{"formula": "LaAuSb", "sg": "P6_3/mmc", "xc": "DFT-r2SCAN", "formation enthalpy [eV atom⁻¹]": -1.12}
{"formula": "Sc3Ga", "sg": "P6_3/mmc", "xc": "rMS-RPBEl", "formation enthalpy [eV atom⁻¹]": -0.32}
{"formula": "Nb3Se2Te4", "sg": "P-6m2", "xc": "r2SCAN+rVV10", "formation enthalpy [eV atom⁻¹]": -0.64}
{"formula": "Ba6Cu5O15", "sg": "R32", "xc": "DFT-r2SCAN", "formation enthalpy [eV atom⁻¹]": -1.70}